First-principles data

compound & space group & system & method & remark & result \\
\hline
Mn₂Fe₅(001) & P-1, #2 & slab thickness = 12.3 Å & HSE12s & doubtful & degree of spin polarisation around EF -27.13 % \\
SrNiGa₃(100) & I4mm, #107 & slab thickness = 10.7 Å & HSE12s & - & E_vac − EF 3.76 eV \\
RbKAg₂Te₂(11-20) & P-3m1, #164 & slab thickness = 7.1 Å & HSE06 & - & CBM depth below vacuum 2.69 eV \\
Cd₄HgSeTe₄(010) & Cm, #8 & slab thickness = 9.1 Å & PBEsol & - & CBM depth below vacuum 4.04 eV \\
hexagonal lithium manganese borate & - & neutral Fᵢ defect, 36-atom supercell, elemental reference states & r²SCAN & not the ground state; doubtful: the cell isn't fully relaxed & E_form -2.12 eV \\
Ag₂SeO₄ (silver(I) selenate) & Fddd, #70 & (001) face, slab thickness = 15.7 Å & HSE06 & - & average distance from each atom to its closest neighbor 1.851 Å; slab thickness d between the centres of the outermost atoms 14.65 Å; closest atom–atom distance 1.643 Å \\
Zr₂Ge₃SiN₈ & Imm2, #44 & neutral V_Zr defect, 28-atom supercell & PBEsol & - & DOS near EF (about ±0.4 eV) 0.504 states/eV per atom \\
SrSc₂O₄ (strontium scandate) & Cmcm, #63 & neutral V_Sc defect, 42-atom supercell & TASK & - & total magnetization of the cell 3 μ_B; largest on-site spin moment 0.749 μ_B \\